DFT-r2SCAN run on RhZnScO4 (Imma), +0.75% (100) biaxial strain finished: d_max from Rh to its first coordination shell = 2.075 Å, perpendicular strain ε⊥ along the (100) normal = -0.688 %